{"formula": "free pair of neutral chromium and gold atoms", "case": "lowest-energy spin-unrestricted solution found", "xc": "scalar-relativistic r2SCAN", "number of excess majority-spin electrons at a distance of 0.3 Å": 1, "number of excess majority-spin electrons at a distance of 0.35 Å": 1, "number of excess majority-spin electrons at a distance of 0.4 Å": 3, "number of excess majority-spin electrons at a distance of 0.45 Å": 3, "number of excess majority-spin electrons at a distance of 0.5 Å": 3, "number of excess majority-spin electrons at a distance of 0.6 Å": 3}
{"formula": "electron-impact dissociative attachment of SnF2Cl2 gas forming SnFCl2 and F⁻", "xc": "CCSD(T)//ωB97X-D3(BJ)", "remark": "not checked against measurements", "thermochemical threshold at 0 K [eV]": 1.37}
{"formula": "gaseous ReO3(OH)", "case": "name: hydroxotrioxorhenium", "xc": "ωB97X-D3(BJ)", "zero-point energy correction [eV]": 0.636, "lowest harmonic frequency [cm^-1]": 162, "maximum harmonic vibrational wavenumber [cm^-1]": 3872}
{"formula": "aqueous [Ag(NH3)(OH)]", "case": "linear, singlet", "xc": "B3LYP-D4/C-PCM with no outer waters", "silver–ammonia bond length [angstrom]": 2.131, "Ag–OH bond length [angstrom]": 2.074}
{"formula": "Hf(N(CH3)2)2N adsorbed on Hf/N-terminated HfN(100)", "xc": "r2SCAN+rVV10//rev-vdW-DF2", "remark": "the same calculation in rev-vdW-DF2 missed its lab check", "reaction energy to form it from solid hafnium and gaseous CH4, NH3 and H2 [eV]": -0.16}
{"formula": "monoclinic ZrO2, space group P21/c, doped with gallium (6.25% of cation sites) and containing 1.56% compensating oxygen vacancies", "case": "+2% biaxial strain relative to the polar phase's (111) plane, lowest-energy orientation for this phase, one Zr30Ga2O63 SQS cell", "xc": "LDA", "remark": "not checked against measurements", "smallest pseudocubic lattice constant [angstrom]": 4.920, "second-longest pseudocubic lattice parameter [angstrom]": 5.076, "longest cell edge in the pseudocubic setting [angstrom]": 5.263}
{"formula": "polar orthorhombic (Pca21) Hf0.5Zr0.5O2 with Ti on 12.5% of the cation sites", "case": "stress-free, one quasi-random Hf14Zr14Ti4O64 cell, single domain, axis 1 the long one and 3 along the polarization as counted from fluorite", "xc": "r2SCAN", "remark": "not checked against measurements", "stiffness coefficient C11 [GPa]": 241, "stiffness coefficient C22 [GPa]": 372, "stiffness coefficient C33 [GPa]": 367, "stiffness coefficient C23 [GPa]": 107, "stiffness coefficient C13 [GPa]": 47, "stiffness coefficient C12 [GPa]": 81}
{"formula": "β-ZrF4(-111)", "case": "reaction Zr* + F* + HNMe2(g) → Zr(NMe2)* + HF(g) at a top Zr atom (originally bonded to 6 F), 1.80 nm² cell", "xc": "HSE06-D3(BJ)//r2SCAN+rVV10", "remark": "not checked against measurements", "ligand uptake energy (negative = exothermic) [eV]": 0.73}
{"formula": "gas-phase dissociation PhNO2 → C6H4NO2 (SMILES O=[N+]([O-])c1[c]cccc1) + H", "case": "parent molecule: nitrobenzene", "xc": "CCSD(T)//ωB97X-D3(BJ)", "remark": "not checked against measurements", "bond dissociation energy (BDE) at 0 K [eV]": 4.92}
{"formula": "bare (110) face of molybdenum", "case": "2,2,6,6-tetramethyl-3,5-heptanedione (enol) adsorbed, 1.54 nm² supercell", "xc": "rev-vdW-DF2//r2SCAN+rVV10", "remark": "this method missed its lab check on desorption", "molecular E_ads, negative for exothermic adsorption [eV]": -2.69}
{"formula": "interstitial F in amorphous In-Zn oxide (In:Zn = 2:1)", "case": "at a site where it rests at charge -1 as a fluoride ion, with F bonded to In at 2.19 Å, In at 2.22 Å, Fermi level at the conduction band minimum, against ½F2", "xc": "HSE06", "remark": "a learned potential made the glass; not checked against measurements; one site in one model", "energy required to form the defect in charge state -1 [eV]": -2.70}
{"formula": "gas-phase dissociation SnCl3(StBu) → SnCl2(StBu) + Cl", "xc": "ωB97M-V//ωB97X-D3(BJ)", "remark": "not checked against measurements", "bond dissociation energy (BDE) at 0 K [eV]": 3.63}
{"formula": "an O vacancy with added NH near the interface of amorphous HfO2 on amorphous In2O3", "case": "0.6 Å into the amorphous In2O3 from interface 1", "xc": "HSE06", "remark": "one site in one model; shallow levels aren't counted; the passivant doesn't stay bonded at the defect; includes a wider rearrangement of the stack", "most stable defect charge state with the Fermi energy at the amorphous In2O3 valence-band edge [e]": 4, "equilibrium defect charge in the n-type limit, EF = EC of amorphous In2O3 [e]": 0.00}
{"formula": "Σ33 (225)[1-10] symmetric tilt grain boundary in rock-salt TiN", "xc": "PBEsol", "remark": "not checked against measurements", "work of separation [J m-2]": 2.88}
{"formula": "gas-phase dissociative ionization e⁻ + AlF3(NHMe2) → AlF2(NHMe2)⁺ + F + 2 e⁻", "xc": "r2SCAN-D4//ωB97X-D3(BJ)", "remark": "not checked against measurements", "thermochemical threshold at 0 K [eV]": 13.16}
{"formula": "conversion of the ring substituent CH(CH2)2 to CH(CH)(CH2) in adsorbed cyclo[C(CH(CH2)2)CCHC(CH3)(O)CCH], with release of H* onto Ru(10-15)", "xc": "harmonic transition-state theory on rev-vdW-DF2", "remark": "this method missed its lab check on barriers", "log10 of the forward rate constant in s⁻¹ at 200 °C": 8.8, "log10 of the forward rate constant in s⁻¹ at 300 °C": 9.5, "log10 of the forward rate constant in s⁻¹ at 400 °C": 10.0, "log10(k_rev/s⁻¹) at 300 °C, per site at unit coverages": 5.4}
{"formula": "amorphous InGaZnO4 cooled from the melt at 270 K/ps", "case": "Zn atom (bonded to 4 O at 1.99 to 2.11 Å), quenched sample no. 8, free of defects", "xc": "HSE06 on r2SCAN geometries", "remark": "such values missed their lab check; a learned potential made the glass", "QCC C_Q for Zn-67 [MHz]": 33.7}
{"formula": "beta-Si3N4", "case": "C-for-N substitution, isotropic average, 1 × 10²⁰ cm⁻³ defects of charge -1 at the N(2c) site on the C3 axis, excluding scattering by free carriers", "xc": "PBEsol (partly with r2SCAN force constants) + T-matrix and Boltzmann transport", "remark": "the same calculation in r2SCAN missed its lab check on dopants that give free carriers; the defect's scattering is probably a little low; the change in the bonds probably reaches beyond the atoms calculated; this method makes the pure crystal's conductivity far too high", "phonon thermal conductivity at 200 K [W/(m K)]": 238, "phonon thermal conductivity at 400 K [W/(m K)]": 99.3, "phonon thermal conductivity at 600 K [W/(m K)]": 61.4}
{"formula": "ZB GaN containing 4.17% zinc and 4.17% hafnium (cation basis)", "case": "fully relaxed Ga44Zn2Hf2N48 supercell, one special quasi-random structure", "xc": "r2SCAN+rVV10", "effective number of nearest neighbors of N": 4.0, "average first-shell bond length of N [angstrom]": 1.952}
{"formula": "first transition state in the aqueous cleavage of the Si-O bond of Si(OH)3-OPO(OH)2 (a cluster model of phosphosilicate glass) by water", "case": "3 further explicit waters, in pure water, associative path; at this point: Si-O forms", "xc": "ωB97M-V/SMD//B3LYP-D4", "Wiberg bond index (WBI) for the Si-O bond to the departing group": 0.58, "IAO charge on the central Si atom [e]": 1.91, "IAO partial charge of the leaving oxygen atom [e]": -0.98, "Wiberg bond index of the forming Si–O bond": 0.20}
{"formula": "a 6-atom Ni cluster on monolayer 1T-HfS2", "case": "lowest flat-lying form", "xc": "r2SCAN+rVV10", "remark": "the flat form isn't level", "shortest intracluster Ni–Ni distance [angstrom]": 2.36, "distance to the nearest surface S atom [angstrom]": 2.11, "net Bader charge of the cluster [e]": 0.80, "Hirshfeld-partitioned net spin moment on the supported cluster [μB]": 0.0, "metal–support adhesion energy of the whole cluster, with the free cluster held in its adsorbed shape (positive if bound) [eV]": 13.70}
{"formula": "the gas-phase dissociative electron attachment e⁻ + Rh(NO) → Rh + NO⁻", "xc": "ωB97M-V//ωB97X-D3(BJ)", "remark": "not checked against measurements; unsure, as CCSD(T) disagrees; a ground state's spin is unsure; an atom's spin-orbit lowering may be too small", "thermochemical threshold at 0 K [eV]": 2.14}
{"formula": "otherwise H-covered 4H-SiC(000-1) with bilayer steps", "case": "reaction SiCl3CH3(g) → SiCl2CH3* + Cl* (dissociative adsorption; SiCl2CH3 goes to the C atom and Cl to the Si atom) at an atom of a step's edge and the lower terrace's nearest (bare Si and bare C), 2.62 nm² cell", "xc": "transition-state theory on rev-vdW-DF2//r2SCAN+rVV10", "remark": "r2SCAN+rVV10 missed its lab check on barriers", "log10 of the reaction rate per free site in s⁻¹ from the gas at 1 Torr and 1100 °C": 0.6, "log10 of the reaction rate per free site in s⁻¹ from the gas at 1 Torr and 1350 °C": 0.7, "log10 of the reaction rate per free site in s⁻¹ from the gas at 1 Torr and 1600 °C": 0.7, "log₁₀ of the first-order rate constant for reaction from the adsorbed state, in s⁻¹, at 1100 °C": 9.5, "log₁₀ of the first-order rate constant for reaction from the adsorbed state, in s⁻¹, at 1350 °C": 9.7, "log₁₀ of the first-order rate constant for reaction from the adsorbed state, in s⁻¹, at 1600 °C": 10.0}
{"formula": "the reaction Al(CH3)* → Al* + CH3* on Al/Rh-terminated RhAl(110)", "xc": "harmonic transition-state theory on RPBE//rev-vdW-DF2", "log10 of the forward rate constant in s⁻¹ at 200 °C": -6.5, "log10 of the forward rate constant in s⁻¹ at 300 °C": -3.2, "log10 of the forward rate constant in s⁻¹ at 400 °C": -0.9, "log10(k_rev/s⁻¹) at 300 °C, per site at unit coverages": 9.2}